Calculations on Al2MgO4 (Fd-3m) (spinel, [100] tension, all other stress components relaxed) with DFT (r2SCAN) (remark: past the first instability in r2SCAN) yield a shortest Al-O distance (among the unstrained crystal's neighbours, at the highest stress) of 1.85 Å, a longest Al-O distance (among the unstrained crystal's neighbours, at the highest stress) of 2.32 Å, a shortest Mg-O distance (among the unstrained crystal's neighbours, at the highest stress) of 2.02 Å and a longest Mg-O distance (among the unstrained crystal's neighbours, at the highest stress) of 2.02 Å.